DFT (r2SCAN) run on IrLaNiPSn in No. 129 finished: shear modulus G = 85.7 GPa, elastic modulus = 215 GPa, transverse contraction ratio = 0.25, density = 9.98 g cm⁻³, bulk modulus B = 145 GPa, Ranganathan–Ostoja-Starzewski anisotropy index = 0.17
DFT (r2SCAN) run on Mg11RhSr in No. 12 finished: shear modulus G = 19.8 GPa, elastic modulus = 51.3 GPa, transverse contraction ratio = 0.29, density = 2.53 g cm⁻³, bulk modulus B = 41.6 GPa, Ranganathan–Ostoja-Starzewski anisotropy index = 1.2
DFT (r2SCAN) run on InMg2N4Nb in No. 31 finished: shear modulus G = 58.7 GPa, elastic modulus = 154 GPa, transverse contraction ratio = 0.31, density = 4.73 g cm⁻³, bulk modulus B = 134 GPa, Ranganathan–Ostoja-Starzewski anisotropy index = 0.07
DFT (r2SCAN) run on Ca2Ag3AuAl4 in P-4m2 finished: shear modulus G = 24.8 GPa, elastic modulus = 66.8 GPa, transverse contraction ratio = 0.35, density = 5.72 g cm⁻³, bulk modulus B = 72.1 GPa, Ranganathan–Ostoja-Starzewski anisotropy index = 0.48
DFT (r2SCAN) run on InPt6Zn5 in No. 71 finished: shear modulus G = 69.7 GPa, elastic modulus = 186 GPa, transverse contraction ratio = 0.34, density = 15.1 g cm⁻³, bulk modulus B = 190 GPa, Ranganathan–Ostoja-Starzewski anisotropy index = 0.39
DFT (r2SCAN) run on Zr6RhP2 in P-62m finished: shear modulus G = 65.9 GPa, elastic modulus = 170 GPa, transverse contraction ratio = 0.29, density = 6.86 g cm⁻³, bulk modulus B = 137 GPa, Ranganathan–Ostoja-Starzewski anisotropy index = 0.25
DFT (r2SCAN) run on C2PSiV4 in No. 187 finished: shear modulus G = 130 GPa, elastic modulus = 327 GPa, transverse contraction ratio = 0.26, density = 5.35 g cm⁻³, bulk modulus B = 224 GPa, Ranganathan–Ostoja-Starzewski anisotropy index = 0.88
DFT (r2SCAN) run on Ga2PPd8 in No. 123 finished: shear modulus G = 60.2 GPa, elastic modulus = 162 GPa, transverse contraction ratio = 0.35, density = 10.5 g cm⁻³, bulk modulus B = 179 GPa, Ranganathan–Ostoja-Starzewski anisotropy index = 0.51